When the (0001) facet of Ni1 Sn3 [P6₃/m, hexagonal] (thickness t = 5.9 Å) is calculated with DFT-PBEsol (remark: doubtful), the electronic DOS in a window of about ±0.2 eV centered on the Fermi energy is 0.585 states/eV per atom.

We ran DFT-PBEsol on Al1 In2 Sc5 [I4/mmm, tetragonal] and found that its electronic DOS in a window of about ±0.2 eV centered on the Fermi energy is 1.272 states/eV per atom, its arithmetic mean of the Voigt and Reuss shear moduli is 32.78 GPa, its Hill Young's modulus EH is 85.11 GPa, its C11 is 104.9 GPa, its C12 is 40.84 GPa and its C13 is 65.17 GPa.

We ran SevenNet-0+D3(BJ) (machine-learned potential) on oxygen-site fluorine (3-fold site) in Mg1 O8 S2 Sr1 [R3̄, rhombohedral] (1 of 24 replaced) and found that its ΔE_sub is 0.9 eV.

When Cs3 Ga1 O6 Tl2 [C2/m, monoclinic] is calculated with DFT-r2SCAN, the Debye temperature from elastic constants is 250.4 K.